At the PBEsol+SOC level, CoPtNiAl (R3m, #160) shows a D(E) averaged from about 0.2 eV below to about 0.2 eV above E_F of 1.174 states/eV per atom, a maximum site-projected spin moment of 1.179 μB and a max. abs. orbital moment on a single atom of 0.062 μB. At the hybrid DFT (HSE06) level, the (10-10) surface of TiNiSi (P-62m) (20.9 Å film) shows a D(E) averaged from about 0.2 eV below to about 0.2 eV above E_F of 0.359 states/eV per atom. According to DFT (r2SCAN), a Rh5Zn4Si(110) slab (P4/mmm, #123) (t_film = 8.3 Å) has a D(E) averaged from about 0.2 eV below to about 0.2 eV above E_F of 0.502 states/eV per atom. According to DFT (r2SCAN), full-Heusler HfPd2Sn has a D(E) averaged from about 0.2 eV below to about 0.2 eV above E_F of 0.373 states/eV per atom and a mean Fermi velocity ⟨v_F⟩ of 5.604 10⁵ m/s.